1. bond-breaking step MoCl4* → MoCl3* + Cl* on hydrogen-precovered molybdenum (110), 10.7 H nm⁻², in-plane cell area 1.12 nm²: harmonic transition-state theory on rev-vdW-DF2 (remark: this method missed its lab check on clean surfaces' barriers; may be too fast, as any rise to the separated fragments isn't counted) log10 γ (reaction probability per gas-phase collision with the surface, no blocking by the layer, 300 °C) 0.0
2. bond-breaking step RuO4* → RuO3* + O* on oxygen-precovered ruthenium (10-15), 8.9 O nm⁻², in-plane cell area 1.35 nm²: harmonic transition-state theory on RPBE//rev-vdW-DF2 (remark: the barrier may be too high, as the path starts above the reactants' lowest state; the layer rearranges into a higher form than its reference, and a lower one may exist; the search may have missed a lower arrangement of the layer; the saddle is mainly another motion than the bond's breaking; may be too fast, as any rise to the separated fragments isn't counted) log10 γ (reaction probability per gas-phase collision with the surface, no blocking by the layer, 300 °C) 0.0